Calculated properties

Ta₄Ni₂C(110) (space group No. 227), spin-paired calculation
functional: DFT (r2SCAN)
E_surf: 3.2 J/m^2

Ba5Nb2O10 (space group Cmc21), (110) surface
functional: DFT (r2SCAN)
E_surf: 0.8 J/m^2

Sc3Pd2In3 (space group P-62m), (11-20) surface
functional: DFT (r2SCAN)
E_surf: 1.3 J/m^2

PdIn₂(111) (space group No. 225)
functional: r2SCAN+rVV10
E_surf: 1.0 J/m^2